DFT results

DFT-PBEsol run on ThPd2Ge2 (space group I4/mmm) finished: density of states within about 0.2 eV of the Fermi level = 0.458 states/eV per atom, shear modulus (Hill average) = 50.85 GPa, Young's modulus (Hill average) = 136.6 GPa, elastic constant C11 = 197.6 GPa, elastic constant C12 = 99.24 GPa, elastic constant C13 = 126.8 GPa
PET-MAD-S 1.6 (machine-learned potential) run on CoNiAl2 (space group Pmm2) finished: volume = 12.0 Å³/atom